First-principles data

compound & space group & case & method & remark & ionization potential (IP) [eV] \\
\hline
hexagonal boron nitride (BN) & No. 187 & nanosheet, 4L & revPBE & doubtful & 5.77 \\
antifluorite magnesium stannide (111) surface & No. 225 & 7.9 Å thick & r2SCAN+rVV10 & - & 3.65 \\
CuPt-ordered Ga$_{0.5}$Al$_{0.5}$As (11$\bar{2}$0) surface & No. 160 & 8.0 Å thick & HSE06@PBE & - & 5.52 \\
beta-zirconium nitride chloride & - & nanosheet, 3L & LDA & - & 6.80 \\
hexagonal lanthanum scandate (LaScO$_{3}$) & No. 194 & (10$\bar{1}$0) face, 9.7 Å thick & PBEsol & - & 5.36 \\
tetragonal In$_{2}$GaPAs$_{2}$ (100) surface & No. 119 & 6.3 Å thick & revPBE+D3 & - & 4.89 \\
rhombohedral ordered PbS$_{0.8}$Se$_{0.2}$ (11$\bar{2}$0) surface & No. 166 & 4.2 Å thick & PBEsol & - & 4.83 \\
AgCuAs2S2 & Pmn21 & (100) surface, 3.9 Å film & PBE+D3 & - & 5.15 \\